r2SCAN+rVV10 gives polar orthorhombic (Pca21) HfO2 with Zr on 75% of the cation sites, with the dopants filling adjacent cation planes in turn, normal to the polar phase's c axis (stress-free, Zr24Hf8O64 cell) a mean Born effective charge of Zr of 5.35 e, a mean Born effective charge of Hf of 5.27 e and a mean Born effective charge of O of -2.67 e. RPBE predicts that aluminum at the Σ5 (210)[001] symmetric tilt grain boundary in bcc molybdenum (0.89 nm² per solute atom) (remark: only its sign in r2SCAN was checked against measurements) has a Rice-Wang change in the work of separation per solute atom (negative if embrittling) (solute at its most stable site on either fracture surface) of -0.90 eV. ωB97M(2)//PBE0-D3(BJ) gives the gas-phase reaction SnH3I → SnH2 + HI (remark: not checked against measurements) an activation enthalpy at 298 K (one step) of 189.3 kJ/mol. GGA-PBEsol predicts that the band of the scissor of CH2 bonded to C and N (mixed with the antisymmetric deformation of CH3 bonded to C; antisymmetric deformation of CH3 bonded to N; 2 modes per cell) at the reacting site after the step Hf(NEtMe)4 → Hf(NEtMe)3* + NEtMe* on Si(100)-p(2×2) (clean, buckled dimers) (1.2 nm² surface cell) (remark: the product may have lower forms) has a harmonic wavenumber (intensity-weighted mean) of 1385 cm-1. rev-vdW-DF2 predicts that B-site Cr substitutional in a freestanding hexagonal BN sheet has a most stable charge with Fermi level in mid gap of 0.00 e. r2SCAN with half a core hole gives the O atom (of those within 4 Å) whose 1s level changes most at an O vacancy (charge 0) in amorphous oxide with a metal composition of In:Ga:Zn = 5:1:3 (remark: such values missed their lab check; a learned potential made the glass; some sites may ionize in a larger cell; some sites aren't minima in HSE06) an onset of the O K-edge absorption (where the cross-section reaches 0.25 Mb, with 1 eV broadening, calibrated to ZnO's measured peak, mean over 15 sites) of 531.47 eV, an onset of the O K-edge absorption (where the cross-section reaches 0.25 Mb, with 1 eV broadening, calibrated to ZnO's measured peak, lowest of 15 sites) of 530.89 eV, an onset of the O K-edge absorption (where the cross-section reaches 0.25 Mb, with 1 eV broadening, calibrated to ZnO's measured peak, highest of 15 sites) of 532.43 eV, a scatter (1σ) of the onset of the O K-edge absorption (over 15 sites) of 0.46 eV, a centroid of the O K-edge absorption (over 528 to 548 eV, with 1 eV broadening, calibrated to ZnO's measured peak, mean over 15 sites) of 538.60 eV and a centroid of the O K-edge absorption (over 528 to 548 eV, with 1 eV broadening, calibrated to ZnO's measured peak, lowest of 15 sites) of 538.06 eV. HSE06 + Boltzmann transport with a constant relaxation time predicts that beta-MoB (space group Cmcm) (r2SCAN cell and atomic positions, with b > a > c) (remark: the same calculation in r2SCAN missed its lab check on Hall coefficients for a constant mean free path) has an ordinary weak-field Hall coefficient at 295 K (negative if electron-like) (field along a) of -0.704 ×10⁻¹⁰ m³/C, an ordinary weak-field Hall coefficient at 295 K (negative if electron-like) (field along b) of -0.795 ×10⁻¹⁰ m³/C, an ordinary weak-field Hall coefficient at 295 K (negative if electron-like) (field along c) of -1.92 ×10⁻¹⁰ m³/C and an ordinary weak-field Hall coefficient at 295 K (negative if electron-like) (averaged over directions) of -1.14 ×10⁻¹⁰ m³/C. HSE predicts that H_O in an MIM capacitor (orthorhombic Hf$_{0.5}$Zr$_{0.5}$O$_2$ insulator, TiN(111) electrodes) (0.9 Å from the outermost electrode layer at interface 1, site with 3 Ti + 1 Zr nearest neighbours, areal density 6.3×10¹³ cm⁻²) (remark: one site in one model; includes a false magnetism of the electrode) has a number of Bader electrons that the electrode gains from the defect of 0.39 and a Bader charge of the H atom of -0.77 e. harmonic transition-state theory on optB88-vdW//rev-vdW-DF2 gives the elementary step CCHCHC(CH)CHC* + * → CCHCHCCHC* + CH* on Ru(0001) (remark: the same calculation in rev-vdW-DF2 missed its lab check on barriers) a log10 of the forward rate constant in s⁻¹ (200 °C) of 8.0, a log10 of the forward rate constant in s⁻¹ (300 °C) of 8.9, a log10 of the forward rate constant in s⁻¹ (400 °C) of 9.6 and a log10 of the backward rate constant in s⁻¹ (300 °C, per site at unit coverages) of 4.1. rev-vdW-DF2 gives the dissociation of adsorbed NH into adsorbed H and N on Si-terminated NiSi$_2$(111) a N-H distance in the transition state (breaking bond) of 1.56 Å, a magnitude of the transition state's imaginary frequency (rigid slab) of 1235 cm-1, a net Bader charge on the adsorbate in the transition state of -1.78 e and a zero-point correction to the forward barrier of -0.17 eV. PBE0-D3(BJ)//ωB97X-D3(BJ) gives the gas-phase dissociative ionization e⁻ + SI → S + I⁺ + 2 e⁻ (remark: not checked against measurements) a thermochemical threshold energy at 0 K of 12.70 eV. harmonic transition-state theory on r2SCAN+rVV10//rev-vdW-DF2 predicts that the reaction Al(C2H5)I2* → Al(C2H5)I* + I* on Al-terminated Al3Ti(110) (remark: the same calculation in rev-vdW-DF2 missed its lab check on barriers) has a log10 of the forward rate constant in s⁻¹ (200 °C) of 12.0, a log10 of the forward rate constant in s⁻¹ (300 °C) of 12.0, a log10 of the forward rate constant in s⁻¹ (400 °C) of 12.1, a log10 of the backward rate constant in s⁻¹ (300 °C, per site at unit coverages) of 11.8 and a log10 of the reaction probability per collision from the gas (300 °C) of 0.0. r2SCAN + Boltzmann transport with a constant relaxation time gives intermetallic Ca$_3$Ag$_2$Al$_7$ (space group R$\bar{3}$m) (r2SCAN-relaxed structure) (remark: this method missed its lab check on Hall coefficients for a constant mean free path; the mean Hall coefficient's sign depends on the scattering that is assumed) an ordinary weak-field Hall coefficient at 295 K (negative if electron-like) (field along a) of -0.775 ×10⁻¹⁰ m³/C, an ordinary weak-field Hall coefficient at 295 K (negative if electron-like) (field along c) of 2.13 ×10⁻¹⁰ m³/C and an ordinary weak-field Hall coefficient at 295 K (negative if electron-like) (averaged over directions) of 0.194 ×10⁻¹⁰ m³/C. B3LYP-D4/C-PCM gives the second transition state in the aqueous cleavage of the Si-O bond of Si(CH2NH2)(OH)2-OSiH3 (a cluster model of a low-k film or a silane's monolayer) by HF2⁻ (3 further explicit waters, etchant at 1 mol/L, associative path; at this point: Si-O breaks) a Si-O distance (bond to the leaving group) of 2.390 Å and a magnitude of the imaginary frequency of 127 cm-1. PBEsol (partly with r2SCAN force constants) + T-matrix and Boltzmann transport gives a substitutional sulfur impurity in diamond (C) (charge +2, defect conc. 1E20 cm-3, w/o free-carrier scattering) (remark: the same calculation in r2SCAN missed its lab check on dopants that give free carriers; from a small supercell, whose images affect the defect strongly) a mean phonon-defect scattering rate from the mass change alone (4 THz) of 0.14 ns⁻¹, a mean phonon-defect scattering rate from the mass change alone (6 THz) of 0.85 ns⁻¹, a mean phonon-defect scattering rate from the mass change alone (8 THz) of 3.6 ns⁻¹, a mean phonon-defect scattering rate from the mass change alone (12 THz) of 54 ns⁻¹, a mean phonon-defect scattering rate from the mass change alone (16 THz) of 120 ns⁻¹ and a mean phonon-defect scattering rate from the mass change alone (24 THz) of 63 ns⁻¹. harmonic transition-state theory on r2SCAN+rVV10//rev-vdW-DF2 gives the reaction Ir(CH2CHCH2)(CO)2* → Ir(CO)2* + CH2CHCH2* on Al/Ir-terminated IrAl(110) (remark: the same calculation in rev-vdW-DF2 missed its lab check on barriers) a log10 of the forward rate constant in s⁻¹ (200 °C) of 2.8, a log10 of the forward rate constant in s⁻¹ (300 °C) of 4.6, a log10 of the forward rate constant in s⁻¹ (400 °C) of 6.0 and a log10 of the backward rate constant in s⁻¹ (300 °C, per site at unit coverages) of 2.8. PBE0-D3(BJ)//ωB97X-D3(BJ) predicts that the reaction AlH$_2$Cl(g) → AlH$_2$(g) + Cl(g) (remark: not checked against measurements) has a bond dissociation energy at 0 K of 5.00 eV. ωB97M-V//r2SCAN+rVV10 predicts that the reaction [C4H9O3P]H* + MoO2Cl2 → [C4H9O3P]MoO2Cl* + HCl at a full inhibitor layer of butylphosphonic acid (bound by BuPO3H2 + OH* → PC4H10O3* + H2O; 5.4 per nm²), less one molecule per cell, on amorphous Al$_2$O$_3$ with 7.2 OH per 100 Å² of surface (surface cell area 1.11 nm²) (remark: not checked against measurements; one patch of a glass that a learned potential made; the reference layer relaxed to a lower form; the slab has a lower form) has a reaction energy (from the separated reactants to the adsorbed products) of -0.50 eV and a reaction energy (from the separated reactants to the separated products) of -0.67 eV. transition-state theory on PBE0-D3(BJ) gives the gas-phase reaction GeH3(NMe2) → GeH2 + HNMe2 (remark: not checked against measurements) a log10 of the high-pressure rate constant in s⁻¹ (200 °C) of -9.6, a log10 of the high-pressure rate constant in s⁻¹ (300 °C) of -5.6 and a log10 of the high-pressure rate constant in s⁻¹ (400 °C) of -2.8. RPBE//rev-vdW-DF2 gives the surface reaction WO$_2$F$_2$_ads → WOF$_2$_ads + O_ads on single-crystal W(110) an activation barrier from the adsorbed reactant of 0.12 eV and an energy of the transition state relative to the gas-phase reactant of -2.12 eV. r2SCAN+rVV10 predicts that the silicon interstitial in zincblende InP has a distance from the Si atom to its nearest neighbour, P (charge +2) of 2.41 Å. r²SCAN gives a Ga atom (bonded to 5 O; 3.81 Å from the defect) at an O vacancy holding two H (charge +2; as one H on metal and a hydroxyl; the missing O was bonded to 3 Ga; nearest metals Ga at 1.8 Å, Ga at 1.9 Å, Ga at 2.4 Å, Ga at 3.1 Å and Ga at 3.5 Å) in non-crystalline Ga$_2$O$_3$ (remark: not checked against measurements; a learned potential made the glass; without the cell's charged background, about 0.2 eV higher per unit of positive charge; with the core hole its sign may differ) an initial-state Ga 1s binding-energy shift (relative to its element's mean in the defect-free film) of -0.33 eV and an initial-state Ga 1s binding-energy shift (relative to the same atom without the defect) of -0.13 eV. r2SCAN on HSE06 geometries gives Ru on Zn's site in wurtzite ZnO (space group P63mc) (charge +1, spin 5/2, about C3v symmetry, nucleus: O with 4 Zn at 1.97 to 2.01 Å, 3.19 Å from the atom with the most spin) (remark: in a test radical the isotropic part was over 25% off the all-electron value) an isotropic ¹⁷O hyperfine coupling a of -0.75 MHz and an axial ¹⁷O hyperfine coupling b (A∥ = a + 2b) of -0.40 MHz. r2SCAN+rVV10 gives bis(ethylbenzene)molybdenum adsorbed on a full inhibitor layer of butanal (bound by butanal → C4H7O* + ½ H2; 5.6 per nm²), less one molecule per cell, on clean (100)-oriented TiN surface (surface cell area 1.78 nm²) a shortest distance from the molecule's H to an inhibitor's H of 2.08 Å, a height of the precursor's Mo above the undisturbed layer's top heavy atom of 1.8 Å and a net Bader charge of the adsorbed molecule of 0.22 e.